{"formula": "La3Fe2Ga9", "sg": "Immm", "xc": "DFT (r2SCAN)", "relative change in magnetic moment per unit volumetric strain, (dM/M)/(dV/V)": 0.53, "B [GPa]": 74.6}
{"formula": "ordered YGa0.75Al0.25", "sg": "Pmm2", "xc": "DFT (r2SCAN)", "magnetic moment [μB per atom]": 0.13}